Computed values

1. Ge4SeS3 [P-1]: strained cells' levels (r2SCAN, without spin-orbit coupling) deformation potential E$_{def}$ of the valence band 1.7 eV
2. AlGaAsP [R3m], temperature: 600, bands: hse06, carriers: holes, doping: 19: strained cells' levels (r2SCAN, without spin-orbit coupling) deformation potential E$_{def}$ of the valence band 3.7 eV
3. GaMg$_{2}$AgS$_{4}$ [Pmn2$_{1}$], temperature: 600, bands: hse06, carriers: holes, doping: 19: strained cells' levels (r2SCAN, without spin-orbit coupling) deformation potential E$_{def}$ of the valence band 1.7 eV
4. In2S3 [R-3c], temperature: 300, bands: hse06, carriers: holes, doping: 19: strained cells' levels (r2SCAN, without spin-orbit coupling) deformation potential E$_{def}$ of the valence band 0.7 eV